Compound	Case	Method	Remark	0/-1 CTL with respect to the VBM of Si [eV]	E_CBM(Si) − ε(0/-1) [eV]	Fermi level above the amorphous Si4O5N2 VBM at which charge states 0 and -1 have equal formation energy [eV]	EC − Et (0/-1, a-Si4O5N2) [eV]	-1/-2 CTL with respect to the VBM of Si [eV]	E_CBM(Si) − ε(-1/-2) [eV]
near-interface O vacancy in Si4O5N2/Si(001)	site in the amorphous Si4O5N2 film, 0.6 Å off interface 1, CN = 2 (Si)	HSE	one site in one model; one charge is only metastable; this method missed its lab check	1.62	-0.49	4.09	1.91	1.94	-0.81